DFT results

[ωB97X-D3(BJ)] gaseous GeCl3(OiPr)⁺, doublet, cation of: trichloro(isopropoxy)germane (remark: the ion is at best metastable): largest Cl-Ge-O angle = 105 degrees